Calculated properties

With r2SCAN, we obtain for the (10-14) surface of PrMg2Ni7Al2 (R-3m) (no spin) a surface energy of 1.57 J/m2.
Calculations on the (01-1) surface of RuIn32As7P24 (P1) with r2SCAN yield a surface energy of 0.64 J/m2.
With r2SCAN, we obtain for Pt3Ge2(201) surface (Pnma) a surface energy of 1.17 J/m2.
Calculations on Mg2BN2Br(11-1) surface (C2/c) with r2SCAN yield a surface energy of 0.64 J/m2.
Calculations on Hf3SnC2(0001) surface (P63/mmc) with r2SCAN yield a surface energy of 1.93 J/m2.
Calculations on Hf3Te2(001) surface (I4/mmm) with r2SCAN+rVV10 yield a surface energy of 0.23 J/m2.
Calculations on orthorhombic rubidium molybdate(001) surface (Pnma) with r2SCAN yield a surface energy of 0.25 J/m2.
Calculations on Ti4VSi3(211) surface (I4/mcm) with r2SCAN yield a surface energy of 2.34 J/m2.